First-principles data

| formula | symmetry | system | method | remark | result |
|---|---|---|---|---|---|
| W3MoS4Se2Te2 | P3m1 | P replacing S (P_S) (site 4 of 4), 1/16 substitution | rVV10 | - | energy of substitution 1.3 eV |
| PdCu3 | I4/mmm | (100) face, 5.5 Å slab | HISS+SOC | doubtful: it includes the strain energy of another functional's geometry | γ_surf 1.4 J/m² |
| BaPdAlSi2 | I-4m2 | Rb replacing Ba (Rb_Ba), 1/5 substitution | MACE-MPA-0 (machine-learned potential) | - | energy of substitution 1.9 eV |
| palladium(II) selenide | P42/mmc | - | DFT-PBEsol | - | ΔHf -0.3 eV/atom |
| BaYCuNiO5 | P4mm | neutral interstitial O (O_i), 36-atom cell, chemical potentials of the pure elements | hybrid DFT (HSE06) | doubtful: it includes the strain energy of another functional's geometry | formation enthalpy -0.6 eV |
| Fe2Pt2Ni5 | C2/m | - | DFT (r2SCAN) | - | average DOS within approximately ±0.2 eV of the Fermi level 0.795 states/eV per atom; spin polarization P close to the Fermi level -62.07 %; largest single-site spin moment (m_max) 3.164 μ_B |
| LaAl2Si2 | P-3m1 | neutral vacancy on the La sublattice (V_La), periodic cell with 45 atoms | DFT (r2SCAN) | - | mean outward NN displacement Δr around the defect -0.032 Å; largest host-atom relaxation distance 0.034 Å |
| SrMg2Rh2 | I4/mmm | neutral vacancy on the Rh sublattice (V_Rh), 25-atom cell, chemical potentials of the pure elements | DFT-PBEsol | - | formation enthalpy 0.5 eV |